Simulation summary

DFT (PBE) predicts that the neutral $\mathrm{V_{Ge}}$ defect in tetragonal germanium(IV) oxide in P4$_3$2$_1$2 (24-atom cell) has a net magnetic moment of the simulation cell (spin only) of 4 μ_B.

DFT (PBEsol) gives a (11$\bar{2}$0)-oriented surface of hexagonal Pd$_2$BiSb in P$\bar{6}$m2 (10.5 Å film) (remark: doubtful: it includes the strain energy of another functional's geometry) a surface formation energy of 0.83 J/m^2.

PBE+D3(BJ) predicts that a (010)-oriented surface of orthorhombic ordered Ge$_{0.5}$Sn$_{0.5}$O$_2$ in Cmmm (6.6 Å film) has an IP of 7.50 eV.

HSE06 hybrid DFT gives rhombohedral Zn$_2$PBr in R3m a calculated E$_{gap}$ of 0.81 eV.

PET-OMat-S (machine-learned potential) predicts that a (110)-oriented surface of tetragonal CoAgAl$_2$ in P4/mmm (6.1 Å film) has a surface formation energy of 1.35 J/m^2.

DFT (PBE) predicts that a (0001)-oriented surface of lonsdaleite (carbon) (18.7 Å film, hydrogen-capped) has an IP of 3.09 eV.

r2SCAN meta-GGA predicts that a (010)-oriented surface of orthorhombic ordered CaSn$_{0.5}$Ge$_{0.5}$ in Amm2 (9.3 Å film) has an average nearest-neighbour interatomic distance of 2.896 Å, a distance between the top and bottom atomic planes of the slab of 7.358 Å and a shortest interatomic contact of 2.664 Å.

rev-vdW-DF2 gives WSSe in Imm2 a hole effective mass (harmonic mean over directions) of 0.787 mₑ.

DFT (PBEsol) gives the (001) surface of rutile TiO2 in P42/mnm (5.9 Å film) a surface formation energy of 1.11 J/m^2. Measurements on TiO2 (rutile, P42/mnm) find a mean surface energy of 2.2 J/m² (calorimetry).

DFT (PBEsol) predicts that the $\mathrm{Pb_{Li}}$ defect (site 2 of 2) in monoclinic lithium zirconium oxide (1 in 12) has a net magnetic moment of the simulation cell (spin only) of 1 μ_B and a maximum site-projected spin moment of 0.347 μ_B.

PET-MAD-S 1.6 (machine-learned potential) predicts that cubic ordered Sc$_{0.75}$In$_{0.25}$N in P$\bar{4}$3m has a cell volume per atom of 14.8 A^3/atom.

DFT-LDA predicts that the $\mathrm{Bi_{Sb}}$ defect in tetragonal La$_2$Sb in I4/mmm (1 in 10) has an average DOS within approximately ±0.4 eV of the Fermi level of 1.128 states/eV per atom.

DFT (PBEsol) gives a (010)-oriented surface of monoclinic lithium metatitanate in C2/c (12.8 Å film) an electron affinity χ of 4.51 eV.

DFT-LDA gives the $\mathrm{Zn_{Hg}}$ defect (site 2 of 3) in monoclinic CdHg$_2$Te$_3$ in P2 (1 in 8) a calculated HOMO-LUMO gap of 0.000 eV.

DFT (PBEsol) predicts that a (10$\bar{1}$0)-oriented surface of Fe2P-type Pt$_2$Ge (5.9 Å film) has a surface formation energy of 1.64 J/m^2.

HSE06 hybrid DFT gives a sheet of GeBi2Te4 in R-3m (2 layers) a calculated smallest valence-to-conduction band gap at the same k-point of 1.098 eV. Experimentally, bulk GeBi2Te4 (R-3m) has a band gap of 0.18 eV.

HSE03 predicts that the $\mathrm{In_{Sn}}$ defect (next to 4 Sn) in trigonal Sn$_2$SiGe$_3$ in P3m1 (1 in 12) has a calculated HOMO-LUMO gap of 0.000 eV.

MACE-MPA-0 (machine-learned potential) predicts that Cs2LiSbCl6 in P4/mmm, #123 has a cell volume per atom of 31.6 A^3/atom.

PBE+D3(BJ) predicts that an atomically thin sheet of romarchite (tin(II) oxide) (3 layers) has an IP of 4.28 eV. Experiment gives SnO (P4/nmm) an ionisation energy of 4.65 eV (film, p-type, measured in air, photoelectron spectroscopy in air).

PET-OMat-S (machine-learned potential) gives the neutral $\mathrm{V_{S}}$ defect (site 2 of 4) in monoclinic ordered Si$_{0.25}$Ge$_{0.75}$S$_2$ in C2 (24-atom cell, from the pure elements) a formation enthalpy of 1.84 eV.

PBE+D3(BJ) predicts that a (11$\bar{2}$0)-oriented surface of trigonal magnesium germanium nitride in P3m1 (9.7 Å film) (remark: doubtful: it includes the strain energy of another functional's geometry) has a surface formation energy of 1.46 J/m^2.

DFT (PBEsol) predicts that the (10-10) surface of CuSe in P63/mmc (13.4 Å film) has an average DOS within approximately ±0.2 eV of the Fermi level of 0.665 states/eV per atom.

DFT-LDA gives a (0001)-oriented surface of elemental ruthenium (12.9 Å film) (remark: doubtful: it includes the strain energy of another functional's geometry) a surface formation energy of 3.31 J/m^2.

MACE-MPA-0 (machine-learned potential) gives tetragonal Sr$_2$SnTiO$_6$ in P4/mmm a cell volume per atom of 13.0 A^3/atom.